Within r2SCAN meta-GGA, the neutral S_Se defect in monoclinic Cu2CdSnS3Se in Cm, #8 (32-atom simulation cell) is found to have an average outward displacement of the defect's nearest neighbors of -0.105 angstrom and a maximum displacement of a host atom from its unrelaxed position of 0.148 angstrom.

monoclinic K5AuCl4(010) in C2/m, #12 (d_slab = 6.7 Å) was studied in r2SCAN meta-GGA, where its γ_surf equals 0.29 J/m2.